Calculated properties

crystal  symmetry  case  functional  remark  result
face-centered tetragonal indium  -  +3% uniaxial strain along [100]  DFT (PBEsol)  doubtful  total energy per atom referenced to zero strain -0.007 meV atom⁻¹
O3-sodium cobalt oxide  -  +1% biaxial strain in the (0001) plane, other dimensions held  DFT (PBEsol)  -  total energy per atom referenced to zero strain 2.155 meV atom⁻¹; mean biaxial stress (tension positive) 4.127 GPa
barium carbonate  R3m, #160  +3% uniaxial strain along [0001]  MACE-MPA-0 (machine-learned potential)  -  total energy per atom referenced to zero strain 1.661 meV atom⁻¹; uniaxial stress (tension positive) 1.131 GPa
MgZnSSe  P3m1  -1% biaxial strain in the (0001) plane  WC  -  total energy per atom referenced to zero strain 1.398 meV atom⁻¹; mean biaxial stress (tension positive) -0.988 GPa
sodium indate  R-3m, #166  +3.6% biaxial strain in the (0001) plane, other dimensions held  DFT (PBEsol)  -  total energy per atom referenced to zero strain 26.62 meV atom⁻¹; mean biaxial stress (tension positive) 9.267 GPa
zinc-blende cadmium selenide  -  +2.4% biaxial strain in the (001) plane  vdW-DF-cx  -  total energy per atom referenced to zero strain 3.587 meV atom⁻¹; mean biaxial stress (tension positive) 0.816 GPa
ordered Mg0.5Zn0.5O  P-6m2, #187  +1% biaxial strain in the (0001) plane  DFT (PBEsol)  -  total energy per atom referenced to zero strain 1.491 meV atom⁻¹; mean biaxial stress (tension positive) 2.263 GPa
hexagonal zinc sulphide  -  +1% uniaxial strain along [0001]  Stillinger-Weber (force field)  -  total energy per atom referenced to zero strain 0.374 meV atom⁻¹; uniaxial stress (tension positive) 0.613 GPa
Pb2SnS2Se  I4/mmm, #139  +1.5% biaxial strain in the (001) plane, other dimensions held  DFT (PBEsol)  -  total energy per atom referenced to zero strain 5.176 meV atom⁻¹; mean biaxial stress (tension positive) 2.130 GPa
BN  Fmm2  -0.5% biaxial strain in the (010) plane  GFN1-xTB (tight binding)  -  total energy per atom referenced to zero strain 1.575 meV atom⁻¹; mean biaxial stress (tension positive) -5.508 GPa
magnesium silicide  Fm-3m, #225  +0.8% uniaxial strain along [111]  DFT (PBE)  -  total energy per atom referenced to zero strain 0.443 meV atom⁻¹; uniaxial stress (tension positive) 0.815 GPa
orthorhombic silicon disulfide  -  -1.2% biaxial strain in the (100) plane  DFT-LDA  -  total energy per atom referenced to zero strain 1.713 meV atom⁻¹; mean biaxial stress (tension positive) -1.031 GPa
cubic sodium selenoantimonate  -  +1.5% biaxial strain in the (001) plane  PET-OMat-S (machine-learned potential)  -  total energy per atom referenced to zero strain 1.137 meV atom⁻¹; mean biaxial stress (tension positive) 0.449 GPa
B2AsSb  P-4m2, #115  -2.25% biaxial strain in the (001) plane, other dimensions held  PET-OMAD-S+D3(BJ) (machine-learned potential)  -  total energy per atom referenced to zero strain 14.27 meV atom⁻¹; mean biaxial stress (tension positive) -7.002 GPa
delta-hafnium mononitride  -  +3% uniaxial strain along [001]  SevenNet-l3i5 (machine-learned potential)  -  total energy per atom referenced to zero strain 12.46 meV atom⁻¹; uniaxial stress (tension positive) 10.94 GPa
c-boron phosphide  -  -1.5% uniaxial strain along [110], other dimensions held  PBEsol+D3(BJ)  -  total energy per atom referenced to zero strain 3.503 meV atom⁻¹; uniaxial stress (tension positive) -6.486 GPa
zinc silicon nitride  R-3m, #166  +3% uniaxial strain along [1-100], other dimensions held  DFT (PBEsol)  -  total energy per atom referenced to zero strain 11.28 meV atom⁻¹; uniaxial stress (tension positive) 14.45 GPa
ZnO  F-43m  +2.25% biaxial strain in the (001) plane  RPBE  -  total energy per atom referenced to zero strain 3.691 meV atom⁻¹; mean biaxial stress (tension positive) 2.086 GPa
ScGaAl2N4  P-42m  +2.4% biaxial strain in the (001) plane  MACE-MPA-0 (machine-learned potential)  -  total energy per atom referenced to zero strain 9.096 meV atom⁻¹; mean biaxial stress (tension positive) 5.007 GPa
cesium auride  Pm-3m, #221  +1% biaxial strain in the (001) plane  PBEsol+D3(BJ)  -  total energy per atom referenced to zero strain 0.407 meV atom⁻¹; mean biaxial stress (tension positive) 0.209 GPa
indium(III) phosphide  -  -1% biaxial strain in the (001) plane  Vashishta (force field)  -  total energy per atom referenced to zero strain 1.529 meV atom⁻¹; mean biaxial stress (tension positive) -0.977 GPa
B2 IrAl  Pm-3m  -0.5% biaxial strain in the (001) plane  DFT (r2SCAN)  -  total energy per atom referenced to zero strain 1.028 meV atom⁻¹; mean biaxial stress (tension positive) -2.132 GPa
2H-silicon carbide  -  +0.8% biaxial strain in the (11-20) plane  PBE+D4  -  total energy per atom referenced to zero strain 2.178 meV atom⁻¹; mean biaxial stress (tension positive) 4.342 GPa
PtCu3  Pm-3m  +2.4% uniaxial strain along [001], other dimensions held  MEAM (force field)  -  total energy per atom referenced to zero strain 4.285 meV atom⁻¹; uniaxial stress (tension positive) 4.403 GPa
elemental silver  -  +3% shear strain between [001] and [110]  PBE+SOC  doubtful  total energy per atom referenced to zero strain 1.146 meV atom⁻¹
B2 YZn  Pm-3m, #221  +2% biaxial strain in the (001) plane  SevenNet-0 (machine-learned potential)  -  total energy per atom referenced to zero strain 4.788 meV atom⁻¹; mean biaxial stress (tension positive) 1.654 GPa
aluminum  -  -0.75% biaxial strain in the (001) plane  DFT (r2SCAN)  doubtful: the k-mesh, or the interpolation on it, may be too coarse  total energy per atom referenced to zero strain 1.220 meV atom⁻¹; mean biaxial stress (tension positive) -1.658 GPa
sodium telluride  Fm-3m, #225  -1% uniaxial strain along [001]  PET-OMat-S (machine-learned potential)  -  total energy per atom referenced to zero strain 0.219 meV atom⁻¹; uniaxial stress (tension positive) -0.218 GPa
fluorite-type AuGa2  -  +2.4% uniaxial strain along [001], other dimensions held  CHGNet 0.3.0 (machine-learned potential)  -  total energy per atom referenced to zero strain 2.253 meV atom⁻¹; uniaxial stress (tension positive) 1.399 GPa
Ti2Ag  I4/mmm, #139  +3% biaxial strain in the (001) plane, other dimensions held  PET-OMAD-S (machine-learned potential)  -  total energy per atom referenced to zero strain 18.46 meV atom⁻¹; mean biaxial stress (tension positive) 5.641 GPa
half-Heusler ScNiSb  F-43m  -1.2% uniaxial strain along [001]  DFT (PBEsol)  -  total energy per atom referenced to zero strain 1.656 meV atom⁻¹; uniaxial stress (tension positive) -2.352 GPa
KTaO3  Pm-3m  +1.2% biaxial strain in the (001) plane  PET-OMat-S (machine-learned potential)  -  total energy per atom referenced to zero strain 5.148 meV atom⁻¹; mean biaxial stress (tension positive) 5.105 GPa